Crystal, Space group, System, Functional, Energy in PBEsol above the mixture of its competing phases [meV per atom]
Bi2SnO6, P312, compare: mixture, PBEsol against the same mixture relaxed again, 47
LaYCo2Ni6B2, P6/mmm, compare: mixture, PBEsol against the same mixture relaxed again, 28